{"compound": "Al2SbAs", "space_group": "I-42d", "method": "r²SCAN+rVV10", "cell volume per atom [Å^3/atom]": 25.8}
{"compound": "Ru₄Si₃(001) [Pnma]/Ba₂SnO₄(001) [I4/mmm] interface", "method": "r²SCAN+rVV10", "closest atomic contact across the interface [Å]": 1.76, "interfacial dipole energy [eV]": 3.44}
{"compound": "WB(001) [I4₁/amd]/SrZrO₃(100) [Pm3̄m] interface", "method": "r²SCAN+rVV10", "remark": "this method failed a lab check: work of separation", "work of separation [J/m2]": 1.49}
{"compound": "In deposited on ZrO₂", "method": "r²SCAN with HSE06 band edges", "remark": "a learned potential made the glass; doubtful", "p-SBH [eV]": 3.90}